formula & system & functional & remark & result \\
\hline
Co solute at the Σ9 (114)[1$\bar{1}$0] STGB in fcc Rh & sitting substitutionally on Rh positions, solute excess counted as 0.82 solute atoms per nm² & PBEsol + Landauer transport & the same calculation in r2SCAN missed its lab check on pure metals' clean boundaries; what a magnetic solute adds depends strongly on the functional; may not be converged & solute-induced increase in specific grain boundary resistance 0.012 fΩ m²; AR 0.431 fΩ m²; average reflection probability R 50.4 %; G/A (Landauer) 1.169 ×10¹⁵ S/m² \\
C_i at an asymmetric Σ27 GB in bcc W ((1 $\bar{4}$ 1)/($\bar{1}$1 $\bar{4}$ 5), 35.4°) & site ranked 70 of 77 by stability with a machine-learned interatomic potential (1 = most stable), 0.78 solute atoms/nm² & r2SCAN + Landauer transport & this method missed its lab check on pure metals' clean boundaries & solute-induced increase in specific grain boundary resistance 0.048 fΩ m²; AR 1.50 fΩ m²; mean reflection coefficient for electrons arriving from the (1 $\bar{4}$ 1) grain 56.7 %; mean reflection coefficient for electrons arriving from the ($\bar{1}$1 $\bar{4}$ 5) grain 55.7 %; G/A (Landauer) 0.3749 ×10¹⁵ S/m² \\
W at the Σ3(112)[1$\bar{1}$0] symmetric tilt GB in fcc Cu & sitting substitutionally on Cu positions, solute excess counted as 1.6 solute atoms per nm² & r2SCAN + Landauer transport & this method missed its lab check on pure metals' clean boundaries; may not be converged & solute-induced increase in specific grain boundary resistance 0.579 fΩ m²; AR 0.684 fΩ m²; average reflection probability R 43.5 %; G/A (Landauer) 0.6357 ×10¹⁵ S/m² \\
fcc Al Σ5 (210)[001] symmetric tilt grain boundary with H segregant & interstitial dopant, areal concentration 1.12×10¹⁸ m⁻² & r2SCAN + Landauer transport & this method missed its lab check on pure metals' clean boundaries; may not be converged & solute-induced increase in specific grain boundary resistance 0.015 fΩ m²; AR 0.452 fΩ m²; average reflection probability R 39.0 %; G/A (Landauer) 0.8621 ×10¹⁵ S/m² \\